Calculated properties

When Ti_Al–Y_Al in wurtzite aluminium nitride (charge +1) is calculated with r2SCAN meta-GGA (remark: such values missed their lab check), the N 1s XPS binding energy shift from the pristine host (initial-state approximation, one atom 4.3 Å away from the defect center) is 0.81 eV.